formula, symmetry, method, remark, result
WC(10-10) deposited on BeAl2O4(100), -, r2SCAN+rVV10 with HSE06 band edges, this method failed a lab check: a barrier's change between two metals on one substrate, electron barrier height 5.52 eV; hole barrier height 2.89 eV
6H SiC(10-10) covered by Os(10-11), -, r2SCAN+rVV10, -, shortest distance across the interface 1.97 Å; interface dipole 0.342 eV
"Cu(100) covered by ThIr5(10-10), coincidence cell 3", -, r2SCAN+rVV10, -, separation work 3.31 J/m^2; shortest distance across the interface 2.50 Å; work function difference (ThIr5 minus Cu) -0.868 eV
BaZnF4(010)/ScAlN2(010) [wurtzite (10-10)] heterojunction, -, r2SCAN+rVV10 with HSE06 band edges, -, valence-band edge of BaZnF4 above that of ScAlN2 -4.64 eV; conduction-band edge of BaZnF4 above that of ScAlN2 -1.69 eV
"PbS(110)/trigonal SiO2(10-11) heterojunction, coincidence cell 2", -, r2SCAN+rVV10 with HSE06 band edges, -, valence-band edge of PbS above that of SiO2 3.43 eV; conduction-band edge of PbS above that of SiO2 -3.99 eV
InBr(010) covered by Al(100), -, r2SCAN+rVV10, -, shortest distance across the interface 3.18 Å; interface dipole 0.366 eV
SrPd5(0001) deposited on rhombohedral LaAlO3(0001), -, r2SCAN+rVV10 with HSE06 band edges, this method failed a lab check: a barrier's change between two metals on one substrate, electron barrier height 2.16 eV; hole barrier height 3.09 eV
I4/mmm Ba4Sb2O(001) on Cmcm Ta3N5(110), -, r2SCAN+rVV10 with HSE06 band edges, -, valence-band edge of Ba4Sb2O above that of Ta3N5 1.79 eV; conduction-band edge of Ba4Sb2O above that of Ta3N5 0.510 eV
"Pnnm NiSb2(010) on P63mc MoN(11-20), fit 3", -, r2SCAN+rVV10, -, separation work 1.75 J/m^2; shortest distance across the interface 2.68 Å; work function difference (NiSb2 minus MoN) 0.822 eV
"TiO2(101) (I41/amd) covered by Pt(111), coincidence cell 2", -, r2SCAN+rVV10, this method failed a lab check: work of separation, separation work 0.839 J/m^2
Ga7Te10(01-12)/CsAuCl3(112) heterojunction, -, r2SCAN+rVV10 with HSE06 band edges, -, valence-band edge of Ga7Te10 above that of CsAuCl3 -0.00277 eV; conduction-band edge of Ga7Te10 above that of CsAuCl3 0.645 eV
rhombohedral Ga3Hf2Ni, "R-3m, rhombohedral", DFT (r2SCAN), -, mean atomic volume 15.7 Å3/atom
SrF2(111)/InSe(0001) (P63/mmc) heterojunction, -, r2SCAN+rVV10 with HSE06 band edges, -, valence-band edge of SrF2 above that of InSe -3.86 eV; conduction-band edge of SrF2 above that of InSe 4.09 eV
P6422 TaSi2(10-10) on Pnnm CaBr2(110), -, r2SCAN+rVV10, -, shortest distance across the interface 2.60 Å; interface dipole -0.290 eV
CGeTi2 MAX phase(10-10) surface, -, DFT (r2SCAN), -, E_surf 1.83 J/m^2
In0.0625Ga0.9375As0.625P0.375/Al0.5Ga0.5As0.8125Sb0.1875 on GaAs(110), -, HSE06 + SOC, -, conduction-band edge of Al0.5Ga0.5As0.8125Sb0.1875 above that of In0.0625Ga0.9375As0.625P0.375 0.149 eV; valence-band edge of In0.0625Ga0.9375As0.625P0.375 above that of Al0.5Ga0.5As0.8125Sb0.1875 -0.199 eV; computed band gap Eg of In0.0625Ga0.9375As0.625P0.375 1.51 eV; computed band gap Eg of Al0.5Ga0.5As0.8125Sb0.1875 1.46 eV
La2Hf2O7(110) covered by TiRe(110), -, r2SCAN+rVV10, -, shortest distance across the interface 1.98 Å; interface dipole 2.02 eV
BP(110) covered by cubic LaAlO3(110), -, r2SCAN+rVV10, -, separation work 1.42 J/m^2; shortest distance across the interface 1.48 Å; interface dipole -1.68 eV
RbNdO2(10-14) covered by HfRu(110), -, r2SCAN+rVV10, this method failed a lab check: work of separation, separation work 1.29 J/m^2
rhombohedral GeTe(11-20) covered by HoRh(100), -, r2SCAN+rVV10, this method failed a lab check: work of separation, separation work 2.88 J/m^2
B2O3(01-11) covered by TiRu(110), -, r2SCAN+rVV10, this method failed a lab check: work of separation, separation work 1.06 J/m^2
F-43m AlSb(110) on Fm-3m LiI(100), -, r2SCAN+rVV10 with HSE06 band edges, -, valence-band edge of AlSb above that of LiI 2.62 eV; conduction-band edge of AlSb above that of LiI -0.791 eV
AgInTe2(001) covered by Ca4As2O(001), -, r2SCAN+rVV10, -, separation work 0.946 J/m^2; shortest distance across the interface 2.60 Å; interface dipole -1.69 eV
Cr(110)/TiO2-terminated cubic perovskite-type SrTiO3(001), -, r2SCAN+rVV10, -, equilibrium interface separation deq 1.47 Å